Simulation summary

When WReS2Se2 (space group P3m1) is calculated with PBE+D3(BJ), the formation energy is -0.52 eV atom⁻¹.